Computed values

We ran DD-PBE0 on HSE06 geometries on a Ca-on-Si substitution in 4H-silicon carbide (space group P63mc) (4H polytype, charge -1, spin 1/2, on the quasi-cubic site of Si, about Cs symmetry, nucleus: Si with 4 C at 1.87 to 1.89 Å, 3.21 Å from the atom with the most spin) (remark: rough, as it's sensitive to the k-mesh; the isotropic part lacks core polarization) and found that its ²⁹Si Fermi contact term is -5.25 MHz and its anisotropic ²⁹Si hyperfine constant b (A∥ = a + 2b) is -0.65 MHz.